Calculated properties

Cu₆Ni₂Ru₃Co₃ (Amm2) by N12 → density of states within about 0.4 eV of the Fermi energy 1.044 states/eV per atom, spin polarisation in the vicinity of the Fermi level -5.48 %, largest local spin magnetic moment μ_spin 1.341 μB
Ru3Co2NiCu2 (C222) by DFT-PBEsol → density of states within about 0.4 eV of the Fermi energy 1.340 states/eV per atom, spin polarisation in the vicinity of the Fermi level -14.15 %, largest local spin magnetic moment μ_spin 1.002 μB
Y3Au2Ga (P4/mmm) by HLE17 → density of states within about 0.4 eV of the Fermi energy 0.832 states/eV per atom
Al₅Pt₂Co₂Ru (Amm2) by r2SCAN+rVV10 → density of states within about 0.4 eV of the Fermi energy 0.338 states/eV per atom